GaIn3O8Sr2 in No. 166 was studied in r²SCANh, where its ΔE_mix vs. Fd-3m SrIn2O4 and Fd-3m SrGa2O4 equals 7.484 meV/atom.